DFT results

1. LaNiPdAs2 in F222, No. 22: PBEsol+DMFT calculated band gap 0.00 eV